Simulation summary

At the PBEsol level, Sn impurity at the bcc W Σ5 (310)[001] symmetric tilt GB (1.26 solute atoms per nm²) (remark: the same calculation in r2SCAN missed its lab check) shows a min. E_seg, E(most stable segregation site) − E(most stable site in bulk W) of -1.02 eV.